Simulation summary

metal-ferroelectric-metal stack of (001)-oriented P4mm PbTiO3 and Pt(001) electrodes at zero bias, 17 cation planes thick, ending in TiO2, at -2% biaxial strain, fcc Pt strained to fit the film, abrupt single-domain model, planes counted from the interface that the polarization points away from by r2SCAN+rVV10 (remark: not checked against measurements) => out-of-plane polar shift between the cation and anion sublattices at cation layer 1 0.41 angstrom, out-of-plane polar shift between the cation and anion sublattices at cation layer 2 0.65 angstrom, out-of-plane polar shift between the cation and anion sublattices at cation layer 3 0.46 angstrom, out-of-plane polar shift between the cation and anion sublattices at cation layer 4 0.66 angstrom, out-of-plane polar shift between the cation and anion sublattices at cation layer 5 0.46 angstrom, out-of-plane polar shift between the cation and anion sublattices at cation layer 6 0.65 angstrom
wurtzite-phase AlN (0001) layer between two grounded Co-terminated CoAl (001) contacts, 8 cation planes thick, CsCl-type CoAl strained to fit the film, abrupt single-domain model, planes counted from the interface that the polarization points away from by r2SCAN+rVV10 (remark: not checked against measurements) => out-of-plane polar shift between the cation and anion sublattices at cation layer 1 0.54 angstrom, out-of-plane polar shift between the cation and anion sublattices at cation layer 2 0.58 angstrom, out-of-plane polar shift between the cation and anion sublattices at cation layer 3 0.58 angstrom, out-of-plane polar shift between the cation and anion sublattices at cation layer 4 0.58 angstrom, out-of-plane polar shift between the cation and anion sublattices at cation layer 5 0.58 angstrom, out-of-plane polar shift between the cation and anion sublattices at cation layer 6 0.58 angstrom
polar o-phase (Pca21) Hf0.5Zr0.5O2 (111) layer between two grounded Rh (111) contacts, 6 cation planes thick, ordered alloy, fcc Rh strained to fit the film, abrupt single-domain model, polarization counted from cubic fluorite, polarized from bottom to top, with one O vacancy just above cation plane 5 from the bottom (by its place in the cubic fluorite), on a site that is threefold in the bulk, one per 45 Å², neutral cell, planes counted from the interface that the polarization points away from by r2SCAN+rVV10 (remark: not checked against measurements; the defect is spread over several sites) => out-of-plane polar shift between the cation and anion sublattices at cation layer 1 0.11 angstrom, out-of-plane polar shift between the cation and anion sublattices at cation layer 2 0.15 angstrom, out-of-plane polar shift between the cation and anion sublattices at cation layer 3 0.14 angstrom, out-of-plane polar shift between the cation and anion sublattices at cation layer 4 0.14 angstrom, out-of-plane polar shift between the cation and anion sublattices at cation layer 5 0.15 angstrom, out-of-plane polar shift between the cation and anion sublattices at cation layer 6 0.53 angstrom